compound & symmetry & theory & remark & net spin moment [μ_B/atom] \\
\hline
Mg(OH)Br & P6$_{3}$mc, no. 186 & r2SCAN+rVV10 & - & 0.00 \\
Pb3MoO6 & C2/c & HSE06 & - & 0.00 \\
SrCa$_{3}$Al$_{2}$Ge$_{2}$O$_{12}$ & P$\bar{4}$m2, no. 115 & r2SCAN+rVV10 & the magnetic order is undecided & 0.04 \\
Cd$_{2}$B$_{9}$N$_{9}$ & P$\bar{1}$, no. 2 & r²SCAN & - & 0.00 \\